Simulation summary

With DFT (r2SCAN), we obtain for W2CTa [R-3m] a density of 16.58 g/cm³, a mean distance to the nearest neighbour of 2.322 Å, a lattice constant a of 3.034 Å, a lattice constant c of 21.13 Å and a mean distance from the Ta site to its 12 nearest neighbours of 2.967 Å.
Calculations on orthorhombic PtSi [Pnma, #62] with DFT (r2SCAN) yield a density of states within about 0.2 eV of the Fermi level of 0.210 states/eV per atom.
With PBE+D3, we obtain for In2SeS [R3m] an elastic constant C33 of 33.92 GPa and an elastic constant C44 of 10.62 GPa.
With B3LYP, we obtain for NH4CdCl3-type PbRbI₃ a theoretical band gap of 3.5 eV.
Calculations on ordered KTa₀.₅Nb₀.₅O₃ [P4/mmm, #123] (+1.2% uniaxial strain along [001]) with hybrid DFT (HSE06) yield a theoretical smallest direct gap of 3.193 eV.
With DFT-PBE, we obtain for ordered Sn₀.₂₅Ge₀.₂₅Si₀.₅O₂ [P1, #1] (-0.5% biaxial strain in the (001) plane) a volume of 16 Å³/atom.
Calculations on ZnNiTe2 [P-3m1] (on the lattice of MnNiTe2) with DFT-PBEsol yield a mean distance to the nearest neighbour of 2.654 Å and a mean distance from the Zn site to its 8 nearest neighbours of 2.761 Å.
With DFT (r2SCAN), we obtain for a sheet of SnO (-1% uniaxial strain along a shortest lattice vector) an ionization energy of 5.8 eV.
With DFT-PBE, we obtain for TaAlO₄ [Cmc2₁, #36] a theoretical band gap of 3.4 eV.
With HSE03, we obtain for scheelite-type ThGeO₄ a theoretical band gap of 5.8 eV.
Calculations on ZnHgCdTe₃ [P3m1, #156] with DFT-PBEsol yield a volume of 32 Å³/atom.
Calculations on NbZrPb₂O₆ [P4/mmm, #123] (+1% uniaxial strain along [001]) with DFT-PBE yield a density of states within about 0.2 eV of the Fermi level of 0.351 states/eV per atom, an energy relative to the unstrained cell of 0.993 meV/atom and a uniaxial stress, positive in tension of 2.409 GPa.
Calculations on HfZrO4 [P-4m2] with WC yield a theoretical smallest direct gap of 4.234 eV.
With GLLB-SC, we obtain for InCuGeS₄ [I4̄, #82] (+2.4% biaxial strain in the (001) plane, other dimensions held) a theoretical band gap of 2.3 eV.
With DFT-PBEsol, we obtain for ordered In₀.₅Ga₀.₅N [P6₃mc, #186] (at 6 GPa) a change in volume of -3.639 %.
With WC, we obtain for Cu₄Ni [R3̄m, #166] (+2.4% uniaxial strain along [0001], other dimensions held) a density of states within about 0.2 eV of the Fermi level of 0.478 states/eV per atom.
With PET-OMAD-S (machine-learned potential), we obtain for GaAlNAs [Cm, #8] (Cm order with 56% unlike pairs) an energy relative to the Cm order with 67% unlike pairs of -25.80 meV/atom.
With DFT-PBE, we obtain for a sheet of WNbS3Se (+0.75% uniaxial strain in its plane, at right angles to a shortest lattice vector) a lattice constant a of 3.300 Å, a lattice constant b of 5.780 Å, a mean distance to the nearest neighbour of 2.456 Å, a height between the outermost atoms of 3.272 Å, a shortest distance from Nb to its first shell of neighbours of 2.451 Å and a longest distance from Nb to its first shell of neighbours of 2.594 Å.
Calculations on Ga₂TlLa₃Pd₃ [P6̄, #174] with DFT (r2SCAN) (remark: doubtful: it includes the strain energy of another functional's geometry) yield a formation energy of -0.7 eV/atom.
Calculations on Cu2Zn3O5 [Imm2] with DFT (r2SCAN) yield a density of states within about 0.2 eV of the Fermi level of 0.345 states/eV per atom, a spin polarisation near the Fermi level of -89.46 % and a largest spin moment on one atom of 0.610 μB.
With DFT (r2SCAN), we obtain for TaLaSr₂O₆ [Pmm2, #25] (at 2 GPa) (remark: doubtful: two programs disagree under PBEsol) a mean electron effective mass of 0.52 m_e.
With DFT-PBE, we obtain for TiO2 [Fd-3m] (+1.5% biaxial strain in the (001) plane) an energy relative to the unstrained cell of 2.086 meV/atom and a mean in-plane stress, positive in tension of 0.904 GPa.
With DFT (r2SCAN), we obtain for TiSrO₃ [Amm2, #38] (+1.6% uniaxial strain along [100], other dimensions held) an energy relative to the unstrained cell of 3.002 meV/atom and a uniaxial stress, positive in tension of 4.981 GPa.
Calculations on In₃As₂Sb [Imm2, #44] with MACE-MPA-0 (machine-learned potential) yield a volume of 32 Å³/atom.